Calculated properties

1. Fe (space group Im-3m), fully relaxed (001)[100] shear deformation: DFT (PBEsol) shear modulus (at small strain) 134 GPa